monoclinic Co₂Ni₅Pd₄ (space group C2/m) by DFT-PBEsol → DOS within ~0.4 eV of EF 1.256 states/eV per atom, spin polarization near EF -63.87 %, maximum site-projected spin moment 1.908 μ_B
monoclinic Hf₂Ni₄Si₄Zr (space group C2/m), neutral antisite nickel on the silicon sublattice (Ni_Si) (9-fold site), 33-atom host supercell by DFT-r2SCAN → mean outward displacement of first-shell atoms from the defect site -0.018 Å, maximum host-atom displacement 0.127 Å
tetragonal Co₃Ge₄La₂Ru (space group P4̄m2), neutral germanium vacancy (V_Ge) (next to 2 Co and 2 Ru), vs. pure elements, 30 atoms/cell by r2SCAN+rVV10 (remark: doubtful: it includes the strain energy of another functional's geometry) → energy of formation 3.3 eV
HfTi3Cr3N7 (space group I4mm), O substituting for N (site 6 of 7), 7.14% O by r2SCAN+rVV10 (remark: not the ground state) → DOS within ~0.4 eV of EF 0.354 states/eV per atom, spin polarization near EF 10.61 %, total spin magnetic moment of the cell 16.7 μ_B, maximum site-projected spin moment 2.706 μ_B
HI₂La, neutral lanthanum vacancy (V_La) in a sheet, 64-atom host supercell by DFT-HSE06 → valence band maximum below the vacuum level 6.8 eV
trigonal MgSe₄Te₂Zn₅ (space group P31m), (101̄0) surface, 6.2 Å thick by DFT-r2SCAN → calculated band gap 2.9 eV
tetragonal Au₂CoSc₃ (space group P4/mmm), zinc at the gold position (Zn_Au), with 5.56% zinc by N12 (remark: doubtful) → total spin magnetic moment of the cell 4.043 μ_B
orthorhombic B₄MoV₂ (space group Immm), (100) surface, 6.0 Å thick by DFT-PBEsol → DOS within ~0.2 eV of EF 0.555 states/eV per atom